| formula | case | theory | remark | result |
|---|---|---|---|---|
| post-reactive complex in the gas-phase reaction of Rh(CH$_{2}$CHCH$_{2}$)(CO)$_{2}$ with CH$_{3}$CH$_{2}$OH to give Rh(CH$_{3}$CH$_{2}$O)(CO)$_{2}$ and CH$_{3}$CHCH$_{2}$ | multiplicity: singlet | ωB97X-D3(BJ) | - | entropy with respect to the infinitely separated reactants (298 K, 1 bar) -157.2 J/(mol K); Hirshfeld fragment charge (first reactant) 0.28 e |
| hydroxylated monoclinic HfO$_{2}$($\bar{1}$11) surface (2.3 terminal OH/nm², 2.3 bridging OH/nm²) | W atom (in Cl5W; bonded to 5 Cl, and to O of the surface) of reacted WCl6 (split into Cl5W (on Hf and O) and Cl (on Hf)), adsorbed at a surface density of 0.76 × 10¹⁴ per cm² | r²SCAN on r²SCAN+rVV10 geometries | other products may be lower | ground-state q$_{Bader}$(W) 2.61 e |